Simulation summary

| Crystal | Space group | Case | Theory | Remark | Result |
|---|---|---|---|---|---|
| orthorhombic ordered Hf0.5Ti0.5Si2 | No. 38 | (010) face, 5.4 Å film | GGA-PBEsol | doubtful: it includes the strain energy of another functional's geometry | surface energy 2.27 J/m2 |
| trigonal Ga6As2PSb3 | No. 157 | - | PBEsol+D3(BJ) | doubtful: it includes the strain energy of another functional's geometry | energy of mixing from Ga2AsSb and Ga2PSb in the P3m1 structure -1.727 meV/atom |
| GeSiO4 | P21 | (100) surface, 4.4 Å film | RPBE | - | computed band gap 4.32 eV |
| trigonal ordered NbWS2.5Se1.5 | No. 156 | vanadium-for-W substitution (next to 3 S and 3 Se), 25% V | PBE+D3(BJ) | doubtful | net spin moment of the cell 0.916 μB |
| orthorhombic HfO2 | No. 29 | neutral O interstitial (O_i), 24-atom cell | r²SCAN | - | largest shift of a host atom 0.682 Å |
| trigonal Ga3PAsSb | No. 156 | - | DFT-LDA | - | lattice constant a 4.024 Å; lattice constant c 9.884 Å |
| tetragonal CaFeCoAs2 | No. 119 | (100) face, 3.9 Å film | GGA-PBE | doubtful | work function 4.54 eV |
| cubic Ba2TiSnO6 | No. 225 | Ga-for-Sn substitution (GaSn), 1 in 4 | r²SCAN | - | computed widest gap near the Fermi level 3.415 eV; computed gap between filled and empty levels 0.000 eV |
| FeB-type TiSi | Pnma | (001) surface, 10.0 Å film | DFT-LDA | - | density of states within about 0.2 eV of the Fermi level 0.814 states/eV per atom |
| orthorhombic ordered TiSe0.5S0.5 | No. 44 | neutral H interstitial (H_i), 32-atom cell | rev-vdW-DF2 | - | density of states within about 0.4 eV of the Fermi level 0.370 states/eV per atom |
| ilmenite-type MgGeO3 | - | (0001) face, 18.3 Å film | DFT-LDA | - | electron affinity 2.24 eV |
| rhombohedral KAgLi2Ta2Nb2O12 | No. 146 | - | GGA-PBE | - | hole mass (harmonic mean over directions) 2.225 m_e |